Calculated properties

YIn₂GaN₄ (No. 6) by PBEsol -> hole mass (harmonic mean over directions) 1.922 m_e, shear modulus (Hill average) 47.30 GPa, Young's modulus (Hill average) 127.2 GPa, Poisson's ratio (Hill average) 0.345, longitudinal speed of sound in a polycrystal 5.675 km/s
PtRhCu₆ (No. 123) by r2SCAN+rVV10 -> volume 12.2 Å³ per atom
LaYIr₂B₂N₂ (No. 99) by revTPSS -> density of states within about 0.2 eV of the Fermi level 0.227 states/eV per atom
Pb2MgSnS4 (P2/m), on the lattice of Pb2MgSnSe4 by PBEsol -> lowest optical phonon at the zone centre (negative if imaginary) -65.67 cm⁻¹